First-principles data

Crystal, Symmetry, Case, Functional, Ti self-force constant (same in all directions) [eV/Å²]
cubic boron monoarsenide, F-43m, "Ti in an interstitial position, net charge: +1, number of unpaired electrons: 3", r2SCAN, 22.4